Computed values

CdF2I2Rb2 (#139), (001) in-plane biaxial strain of -1.5%; HSE06+BSE; 589 nm refractive index with excitonic contributions included 1.993
Al3InN6Sc2 (#156), keeping the Sc2GaAl3N6 lattice; HSE06+BSE; 589 nm refractive index with excitonic contributions included 2.673
Sc2InGaO6 (P-3m1), at 6 GPa; G0W0+BSE; 589 nm refractive index with excitonic contributions included 2.143
Y2O2Se (yttrium oxyselenide) (#164), (0001) in-plane biaxial strain of +1.2%; HSE06+BSE; 589 nm refractive index with excitonic contributions included 2.351
SnGeS4 (I-4); HSE06+BSE; 589 nm refractive index with excitonic contributions included 2.596
chalcopyrite BeCN2; HSE06+BSE; 589 nm refractive index with excitonic contributions included 2.164
SrCaF4 (P4/mmm); G0W0+BSE; 589 nm refractive index with excitonic contributions included 1.515
Be2MgS4Zn (#111), under biaxial strain of +2% in the (001) plane, other dimensions fixed; G0W0+BSE; 589 nm refractive index with excitonic contributions included 2.320
YCuOTe (P4/nmm), at 5 GPa; HSE06+BSE; 589 nm refractive index with excitonic contributions included 3.153
ZrSn2O6 (P-31m); G0W0+BSE; 589 nm refractive index with excitonic contributions included 2.160
SiC (silicon carbide) (#156); HSE06+BSE; 589 nm refractive index with excitonic contributions included 2.707 [lab value: SiC (β): refractive index 2.63 (red light)]
HfO4Sn (#141); HSE06+BSE; 589 nm refractive index with excitonic contributions included 2.155
ilmenite-type ZnSnO3 (R-3); HSE06+BSE; 589 nm refractive index with excitonic contributions included 2.074
beta-Ga2O3 (C2/m), at 15 GPa; HSE06+BSE; 589 nm refractive index with excitonic contributions included 1.944 [lab value: Ga2O3 (β, C2/m) at ambient pressure: refractive index 1.95 (at 589 nm)]
Ba2F6Mg (#139), (001) in-plane biaxial strain of +1.5%; HSE06+BSE; 589 nm refractive index with excitonic contributions included 1.619
ZnGeO3 (zinc metagermanate) (#38); HSE06+BSE; 589 nm refractive index with excitonic contributions included 1.842